1. In3GaAlN5 (space group R3m): PET-OMat-S (machine-learned potential) formation enthalpy -0.28 eV/atom